Simulation summary

Al_3 cluster on α-cristobalite SiO<sub>2</sub>(101) (2.4 OSiMe3/nm², 2.4 OH/nm²), minimum-energy configuration found, non-reacted with the surface
functional: rev-vdW-DF2
remark: the same calculation in r2SCAN+rVV10 missed its lab check; may include a change of the surface itself; an atom lies within the surface; rests on an intact structure that is metastable against reacting with the surface
energy per atom relative to the bulk metal: 1.88 eV
binding energy per atom against free atoms (positive if bound): 1.47 eV

Au_2/F-TiN(111) (full F layer on the next N sites), minimum-energy configuration found, non-reacted with the surface
functional: RPBE
remark: the same calculation in r2SCAN+rVV10 missed its lab check; an idealized termination
energy per atom relative to the bulk metal: 1.40 eV
binding energy per atom against free atoms (positive if bound): 1.06 eV

4-atom Fe cluster on β-Si<sub>3</sub>N<sub>4</sub>(10-10) with 4.5 NH<sub>2</sub> and 4.5 NH per nm², minimum-energy configuration found, non-reacted with the surface
functional: PBEsol
remark: the same calculation in r2SCAN+rVV10 missed its lab check; an atom lies within the surface; rests on an intact structure that is metastable against reacting with the surface
energy per atom relative to the bulk metal: 2.43 eV
binding energy per atom against free atoms (positive if bound): 3.23 eV
energy to split into adsorbed clusters of 2 and 2 atoms: 3.46 eV

a 4-atom Pd cluster on a free monolayer of MoS2, with one top S in 16 missing, lowest form found, unreacted with the surface
functional: rev-vdW-DF2
remark: the same calculation in r2SCAN+rVV10 missed its lab check; the flat form isn't level
energy per atom relative to the bulk metal: 0.99 eV
binding energy per atom against free atoms (positive if bound): 3.03 eV